Calculated properties

formula	functional	remark	result
fragmentation of adsorbed CH3CH into CH3 and CH adspecies on Si-terminated CoSi2(111)	rev-vdW-DF2	this method missed its lab check	activation energy (E_a) relative to the adsorbed reactant state 2.07 eV
CH2NH* -> CH2N* + H* on PtSi(011) with Si termination, in the b < a < c setting	optB88-vdW//rev-vdW-DF2	the same calculation in rev-vdW-DF2 missed its lab check	activation energy (E_a) relative to the adsorbed reactant state 1.48 eV; saddle-point energy with respect to the gaseous reactant -0.51 eV